formula; space group; case; functional; remark; energy of formation [eV]
In7PAs4Sb2; R3m; neutral indium vacancy (site 3 of 7), 42 atoms per supercell, pure elements as reference; SevenNet-0 (machine-learned potential); -; 0.61
NaGeCl3; R3c; neutral sodium vacancy, 30 atoms per supercell, pure elements as reference; mBEEF; doubtful: it includes the strain energy of another functional's geometry; 4.26
Sn2In2AuSb; R-3m; neutral indium vacancy, 24 atoms per supercell, pure elements as reference; r2SCAN; doubtful: it includes the strain energy of another functional's geometry; 0.41
tellurium tetrabromide; P-1; neutral tellurium interstitial, Br-rich environment, 30 atoms per supercell; LDA; doubtful: it includes the strain energy of another functional's geometry; 4.21